First-principles data

[r2SCAN+rVV10] TlBi in P3m1: formation energy = -0.01 eV per atom
[r2SCAN+rVV10] HgCd2BeTe4 in Pmm2: bulk modulus = 46 GPa
[strained cells' stresses (r2SCAN+rVV10)] CuAuAs₂Te₂ in P2₁/c: longitudinal modulus, as AMSET was given it = 62 GPa
[r2SCAN+rVV10] ScMgAl2 in P42/mmc, (113) surface: work function = 3.89 eV
[anisotropic Eliashberg theory in r2SCAN] BaAlGe in P6₃/mmc, spin-orbit: if heavy: superconducting temperature by anisotropic Eliashberg theory in r2SCAN, with any correction for spin-orbit coupling = 7.9 K
[r2SCAN+U] Cu₄Ti₃O₈ in R-3m: volume = 11.8 Å³ per atom
[HSE06] K₅AlO₄ in Pca2₁: theoretical band gap = 3.77 eV
[r2SCAN] V₄CAs₃ in P6₃/mmc: density = 6.86 g/cm³, energy above competing phases = 77 meV/atom, cohesive energy = 4.93 eV/atom, states at Fermi level = 0.40 per eV per atom
[r2SCAN+rVV10] NaGe₃N₄ in Pbca: volume = 12.5 Å³ per atom
[r2SCAN] Sc₃Sb₂Te in Cmcm: formation energy = -1.23 eV per atom
[r2SCAN+U] CaCo₃Ti₄O₁₂ in Im-3: theoretical least direct gap = 2.00 eV
[r2SCAN+rVV10] AlGeTe in R-3m: net magnetic moment = 0.00 μB per atom
[r2SCAN] TaZn₃ in Pm-3m, (221) surface: work function = 4.25 eV
[r2SCAN] ordered Mg₀.₅Cd₀.₅I₂ in I-4, (101) surface: surface energy = 0.18 J/m²
[HSE06] CsPrCoS₃ in Cmcm (remark: 4f levels left out): theoretical least direct gap = 2.45 eV
[r2SCAN] AgGaSi2As4 in I-4: density = 4.96 g/cm³, energy above competing phases = 50 meV/atom, cohesive energy = 3.44 eV/atom
[r2SCAN] HfTaSi in P4/nmm: volume = 17.7 Å³ per atom
[Boltzmann equation in PET-MAD, on a structure that the potential relaxed and DFT didn't] LiNbO₂ in R3m, temperature: 300: mean lattice thermal conductivity at 300 K by the Boltzmann equation in a learned potential = 15.26 W/(m K), lattice thermal conductivity in its best direction at 300 K by the Boltzmann equation in a learned potential = 20.29 W/(m K), lattice thermal conductivity in its worst direction at 300 K by the Boltzmann equation in a learned potential = 5.20 W/(m K), ratio of the best direction's lattice thermal conductivity to the worst's at 300 K by the Boltzmann equation in a learned potential = 3.90, mean lattice thermal conductivity with one isotope of each element at 300 K by the Boltzmann equation in a learned potential = 15.35 W/(m K), mean width of the phonons, as a share of their frequency, at 300 K by the Boltzmann equation in a learned potential = 2.84 %
[r2SCAN+rVV10] Be2B3C2N7 in Cm, (041) surface: surface energy = 1.14 J/m²
[Boltzmann equation in the hybrid HSE06] Cu₃Nb₂O₈ in P-1: share of the lattice thermal conductivity that is tunnelling between modes at 300 K by the Boltzmann equation in HSE06 = 7.23 %, mean width of the phonons, as a share of their frequency, at 300 K by the Boltzmann equation in HSE06 = 2.38 %
[r2SCAN] Tb₃Al in P6₃/mmc (remark: 4f moments left out): net magnetic moment = 0.00 μB per atom
[r2SCAN+rVV10] LuScSbAs in R3m: volume = 23.8 Å³ per atom
[r2SCANh] PbBiTe₄ in R-3m: formation energy = -0.24 eV per atom
[r2SCAN+rVV10] PtGeIrAsS₂ in Pc: shear modulus = 105 GPa, Young's modulus = 262 GPa